Simulation summary

amorphous InGaZnO4 cooled from the melt at 3 K/ps, O atom (neighbours In at 2.08 Å (which has 5 O), In at 2.10 Å (4 O), In at 2.17 Å (6 O); 2.85 Å from the defect) at an O vacancy (charge 0; the missing O was bonded to 1 In, 1 Ga and 2 Zn; nearest metals Ga at 1.7 Å, Zn at 1.7 Å, In at 2.6 Å, Zn at 2.8 Å and Ga at 3.7 Å) by HSE06 on r2SCAN geometries (remark: such values missed their lab check; a learned potential made the glass) => quadrupole coupling C_Q of ¹⁷O 4.13 MHz, field-gradient asymmetry η 0.10